Simulation summary

When the reaction Ru(tmm)(CO)3 → Ru(tmm)(CO)2* + CO* (Ru(tmm)(CO)3 = tricarbonyl(trimethylenemethane)ruthenium) at a full inhibitor layer of aniline (bound by aniline → C6H6N* + ½ H2; 5.4 per nm²) on clean copper (111) surface (surface cell area 1.48 nm², p = 10 Pa) is calculated with transition-state theory on r²SCAN+rVV10 (remark: not checked against measurements; a higher saddle may lie on the way; a surface atom is drawn up, over an unknown barrier; an unconfirmed saddle; the product can fall back, so it assumes a further step that takes 1 s; with estimated vibrations), the log10 of the net rate per site in s⁻¹, ignoring competing reactions (150 °C) is -35.2, the log10 of the net rate per site in s⁻¹, ignoring competing reactions (250 °C) is -31.0 and the log10 of the net rate per site in s⁻¹, ignoring competing reactions (350 °C) is -28.1.
When pinacolborane adsorbed on methylated amorphous SiO2 (a model of SiOCH), with 2.8 Si-CH3 and 1.4 OH per nm² (1.45 nm² cell, gas at 10 Pa) is calculated with transition-state theory on rev-vdW-DF2//r²SCAN+rVV10 (remark: not checked against measurements; one patch of a glass that a learned potential made; the slab may have a lower form), the log10 of the equilibrium fractional coverage by the intact molecule, ignoring reactions (250 °C) is -7.3.
When Al$_9$BaNi$_2$ (space group No. 191) (r2SCAN-optimized geometry) is calculated with LAK, the mean Fermi velocity is 6.37 ×10⁵ m/s.
We ran RPBE//r²SCAN+rVV10 on the etch step *Ga + *OH + HI(g) → *Ga-I + H2O(g) (HI turning OH into H2O) on GaN(0001), with OH on three in four of the top Ga atoms and H2O on the rest (1.05 nm² cell) (remark: not checked against measurements; the polar slab has an unscreened field; the surface is metastable, as it has a lower form) and found that its reaction energy (from the separated reactants to the separated products) is -0.28 eV.
We ran r²SCAN on substitutional F on the O site adjacent to H at an interstitial site (F$_{\mathrm{O}}$–H$_{\mathrm{i}}$) in monoclinic HfO$_2$ (3-fold Hf-coordinated O site, mean distance 2.08 Å, total magnetic moment 0 μB for q = 0 and 1 μB for q = -1) (remark: one charge is never the lowest (negative U); one charge would lose its carrier to a band; the host also self-traps holes; such energies were too low in their lab check) and found that its vertical emission energy if radiative (hole capture at charge -1) is 3.93 eV.
We ran PBE0-D3(BJ)//ωB97X-D3(BJ) on the gas-phase ion-pair formation e⁻ + GeHEt → GeH⁻ + C2H5⁺ + e⁻ (remark: not checked against measurements) and found that its thermochemical threshold energy at 0 K is 9.41 eV.
When the band of the antisymmetric deformation of CH3 bonded to C (mixed with the antisymmetric deformation of CH3 bonded to N; scissor of CH2 bonded to C and N; 5 modes per cell) at the reacting site after the step N-H* + Hf(NEtMe)4 → N-Hf(NEtMe)3* + HNEtMe on AlN(10$\bar{1}$0) with 1 ML NH$_2$ atop surface Al and 1 ML H atop surface N (one per site) (0.9 nm² supercell) is calculated with rev-vdW-DF2 (remark: the product may have lower forms), the harmonic wavenumber (intensity-weighted mean) is 1428 cm-1.
We ran harmonic transition-state theory on r²SCAN+rVV10//rev-vdW-DF2 on Al(N(CH$_3$)$_2$)2F(ad) → Al(N(CH$_3$)$_2$)F(ad) + N(CH$_3$)$_2$(ad) on CoAl(110) (Al/Co-terminated) (remark: the same calculation in rev-vdW-DF2 missed its lab check on barriers; the barrier may be far too high, as the path may not begin at the reactant's lowest pose; the slab's lower magnetic state isn't used) and found that its log10 of the forward rate constant in s⁻¹ (200 °C) is 10.0, its log10 of the forward rate constant in s⁻¹ (300 °C) is 10.4, its log10 of the forward rate constant in s⁻¹ (400 °C) is 10.7, its log10 of the backward rate constant in s⁻¹ (300 °C, per site at unit coverages) is 8.7 and its log10 of the reaction probability per collision from the gas (300 °C) is 0.0.